First-principles data

Crystal & Space group & Functional & Result \\
\hline
HfTi2Ru3 intermetallic & P4/mmm & r2SCAN & volume per atom 15.2 Å³ per atom \\
Y2Mo3Ge4 & Pnma & r2SCAN & stiffness matrix element C44 109 GPa; stiffness matrix element C55 88.1 GPa; stiffness matrix element C66 91.8 GPa \\
TiNb3V intermetallic & P21/m & r2SCAN & unsigned quadrupole coupling constant (QCC) of V 0.742 MHz; highest nuclear quadrupole resonance frequency of vanadium 0.143 MHz \\
orthorhombic VSr2O4 & - & r2SCAN+U shifted to the HSE06 gap & theoretical absorption threshold measured from the band-gap energy 0.21 eV; direct optical absorption onset E_onset at 10 μm⁻¹ 5.63 eV; direct-transition absorption coefficient α(589 nm) 0.00 per μm; ideal solar cell efficiency for a 0.5 μm thick absorber with direct absorption only 4.7 % \\
Rb2VS3 (rubidium vanadium sulfide) & Cmcm & r2SCAN+SOC & magnetic polarization J (spin only) 0.07 T \\
MnPSe4 & C2/m & r2SCAN+rVV10 & magnetisation μ_0M 0.21 T; spin polarization ratio at the Fermi level -20 % \\
Ti6SnBi2 intermetallic & P-62m & r2SCAN & L* value 73; a* (CIELAB colour) 0.00; CIELAB b* 1; chroma C* 1 \\
FeAsSe & P21 & r2SCAN shifted to the HSE06 gap & refractive index along the b axis at 589 nm 4.72; refractive index (589 nm, 53° from c) 4.88; n (λ = 589 nm, E at 29° to a) 5.48 \\
Rh5In3 intermetallic & Cmmm & r2SCAN & average QTAIM atomic volume of Rh 16.8 Å^3; average QTAIM atomic volume of In 14.3 Å^3 \\
C24H34N2O2Si2 & P-1 & r2SCAN+rVV10 & energy above the convex hull 180 meV/atom; cohesive energy (E_coh) 4.71 eV/atom; density 1.28 g/cm^3 \\
CsRbMnCl4 (cesium rubidium manganese chloride) & P21/m & r2SCAN+U+rVV10 & unsigned quadrupole coupling constant (QCC) of Rb 12.0 MHz; highest nuclear quadrupole resonance frequency of rubidium 6.43 MHz; V_zz at the Mn nucleus 1.65 ×10²¹ V/m²; η of the EFG at Mn 0.74; unsigned quadrupole coupling constant (QCC) of Mn 13.2 MHz; highest nuclear quadrupole resonance frequency of manganese 3.64 MHz \\
Sr3Cu6Ga5 intermetallic & Immm & r2SCAN & L* value 82; a* (CIELAB colour) -1; CIELAB b* 9; chroma C* 9 \\